Calculated properties

With DFT-HSE06, we obtain for CdZn6S7 [R3m, #160] a computed band gap of 2.76 eV.

Calculations on Cu2Ir [Cmcm, #63] with DFT-PBEsol yield a volume of 12.5 Å³ per atom.

With PET-OMat-S (machine-learned potential), we obtain for Mn2Sn [I4/mmm, #139] a formation energy of 0.18 eV per atom.

Calculations on HfZrC2 [P4/mmm, #123] with PET-OMAD-S (machine-learned potential) yield a bulk modulus of 224 GPa.